DFT results

Within DFT (r2SCAN), Sr₂Rh₃Ge (space group R3̄m) is found to have a free-carrier plasma frequency of 4.04 eV, a root mean square (RMS) electron velocity on the Fermi surface of 4.86 ×10⁵ m/s, a product of resistivity and mean free path of 16.5 ×10⁻¹⁶ Ω m², a smallest intraband plasma frequency of 3.77 eV, a maximum plasma frequency of 4.53 eV and a resistivity–mean free path product along the best axis of 13.3 ×10⁻¹⁶ Ω m².
Within DFT (r2SCAN), Li₅SnAs₃ (space group C2/c) is found to have a free-carrier plasma frequency of 0.98 eV, a root mean square (RMS) electron velocity on the Fermi surface of 2.62 ×10⁵ m/s, a product of resistivity and mean free path of 144 ×10⁻¹⁶ Ω m², a smallest intraband plasma frequency of 0.69 eV, a maximum plasma frequency of 1.34 eV and a resistivity–mean free path product along the best axis of 84.9 ×10⁻¹⁶ Ω m².
Mg₁₃Ag₃ (space group P6̄m2) was studied in DFT (r2SCAN), where its free-carrier plasma frequency equals 6.07 eV, its root mean square (RMS) electron velocity on the Fermi surface equals 9.91 ×10⁵ m/s, its product of resistivity and mean free path equals 13.9 ×10⁻¹⁶ Ω m², its smallest intraband plasma frequency equals 6.02 eV, its maximum plasma frequency equals 6.09 eV and its resistivity–mean free path product along the best axis equals 13.8 ×10⁻¹⁶ Ω m².
Within DFT (r2SCAN), Fe₃Ga₄ (space group C2/m) is found to have a free-carrier plasma frequency of 1.50 eV, a root mean square (RMS) electron velocity on the Fermi surface of 1.79 ×10⁵ m/s, a product of resistivity and mean free path of 44.5 ×10⁻¹⁶ Ω m², a smallest intraband plasma frequency of 1.24 eV, a maximum plasma frequency of 1.71 eV and a resistivity–mean free path product along the best axis of 37.8 ×10⁻¹⁶ Ω m².
Within DFT (r2SCAN), SrMg₆Sn₂ (space group P4/mmm) is found to have a free-carrier plasma frequency of 4.67 eV, a root mean square (RMS) electron velocity on the Fermi surface of 8.75 ×10⁵ m/s, a product of resistivity and mean free path of 20.5 ×10⁻¹⁶ Ω m², a smallest intraband plasma frequency of 4.54 eV, a maximum plasma frequency of 4.92 eV and a resistivity–mean free path product along the best axis of 19.6 ×10⁻¹⁶ Ω m².
Ca2Mg3Zn (space group P63/mmc) was studied in DFT (r2SCAN), where its free-carrier plasma frequency equals 3.96 eV, its root mean square (RMS) electron velocity on the Fermi surface equals 5.37 ×10⁵ m/s, its product of resistivity and mean free path equals 17.9 ×10⁻¹⁶ Ω m², its smallest intraband plasma frequency equals 3.80 eV, its maximum plasma frequency equals 4.26 eV and its resistivity–mean free path product along the best axis equals 16.0 ×10⁻¹⁶ Ω m².
Within DFT (r2SCAN), Sc₂AgGa₃ (space group Pmm2) is found to have a free-carrier plasma frequency of 4.16 eV, a root mean square (RMS) electron velocity on the Fermi surface of 4.84 ×10⁵ m/s, a product of resistivity and mean free path of 14.9 ×10⁻¹⁶ Ω m², a smallest intraband plasma frequency of 3.43 eV, a maximum plasma frequency of 4.97 eV and a resistivity–mean free path product along the best axis of 11.0 ×10⁻¹⁶ Ω m².
Within r2SCAN+U, Ca₃YV₄O₁₂ (space group Pm) is found to have a free-carrier plasma frequency of 1.66 eV, a root mean square (RMS) electron velocity on the Fermi surface of 3.50 ×10⁵ m/s, a product of resistivity and mean free path of 62.5 ×10⁻¹⁶ Ω m², a smallest intraband plasma frequency of 0.01 eV, a maximum plasma frequency of 2.20 eV and a resistivity–mean free path product along the best axis of 36.9 ×10⁻¹⁶ Ω m².
Sc6InSn (space group P4/mmm) was studied in DFT (r2SCAN), where its free-carrier plasma frequency equals 2.74 eV, its root mean square (RMS) electron velocity on the Fermi surface equals 3.10 ×10⁵ m/s, its product of resistivity and mean free path equals 22.1 ×10⁻¹⁶ Ω m², its smallest intraband plasma frequency equals 2.59 eV, its maximum plasma frequency equals 2.81 eV and its resistivity–mean free path product along the best axis equals 20.9 ×10⁻¹⁶ Ω m².
Ba₈InGa₂ (space group C2/m) was studied in DFT (r2SCAN), where its free-carrier plasma frequency equals 1.18 eV, its root mean square (RMS) electron velocity on the Fermi surface equals 2.19 ×10⁵ m/s, its product of resistivity and mean free path equals 85.6 ×10⁻¹⁶ Ω m², its smallest intraband plasma frequency equals 0.96 eV, its maximum plasma frequency equals 1.29 eV and its resistivity–mean free path product along the best axis equals 70.9 ×10⁻¹⁶ Ω m².
Sc₂Mn₄Al₃C₃ (space group C2/c) was studied in DFT (r2SCAN), where its free-carrier plasma frequency equals 1.65 eV, its root mean square (RMS) electron velocity on the Fermi surface equals 1.97 ×10⁵ m/s, its product of resistivity and mean free path equals 38.5 ×10⁻¹⁶ Ω m², its smallest intraband plasma frequency equals 0.84 eV, its maximum plasma frequency equals 2.12 eV and its resistivity–mean free path product along the best axis equals 25.8 ×10⁻¹⁶ Ω m².
Within DFT (r2SCAN), Sr2Ir3AgSn4 (space group P-4m2) is found to have a free-carrier plasma frequency of 3.73 eV, a root mean square (RMS) electron velocity on the Fermi surface of 4.52 ×10⁵ m/s, a product of resistivity and mean free path of 17.1 ×10⁻¹⁶ Ω m², a smallest intraband plasma frequency of 2.54 eV, a maximum plasma frequency of 4.20 eV and a resistivity–mean free path product along the best axis of 13.6 ×10⁻¹⁶ Ω m².
Within DFT (r2SCAN), TaVGaC (space group P3̄m1) is found to have a free-carrier plasma frequency of 3.95 eV, a root mean square (RMS) electron velocity on the Fermi surface of 4.08 ×10⁵ m/s, a product of resistivity and mean free path of 14.2 ×10⁻¹⁶ Ω m², a smallest intraband plasma frequency of 2.30 eV, a maximum plasma frequency of 4.56 eV and a resistivity–mean free path product along the best axis of 11.1 ×10⁻¹⁶ Ω m².
Within DFT (r2SCAN), MnFe₂GaN (space group C2/m) is found to have a free-carrier plasma frequency of 2.50 eV, a root mean square (RMS) electron velocity on the Fermi surface of 2.34 ×10⁵ m/s, a product of resistivity and mean free path of 19.5 ×10⁻¹⁶ Ω m², a smallest intraband plasma frequency of 2.09 eV, a maximum plasma frequency of 2.69 eV and a resistivity–mean free path product along the best axis of 16.9 ×10⁻¹⁶ Ω m².
Hf₆Rh₇Ga₁₆ (space group Fm3̄m) was studied in DFT (r2SCAN), where its free-carrier plasma frequency equals 2.55 eV, its root mean square (RMS) electron velocity on the Fermi surface equals 2.88 ×10⁵ m/s and its product of resistivity and mean free path equals 23.4 ×10⁻¹⁶ Ω m².
Within DFT (r2SCAN), MoMn₅ (space group F4̄3m) is found to have a free-carrier plasma frequency of 2.58 eV, a root mean square (RMS) electron velocity on the Fermi surface of 2.11 ×10⁵ m/s and a product of resistivity and mean free path of 16.5 ×10⁻¹⁶ Ω m².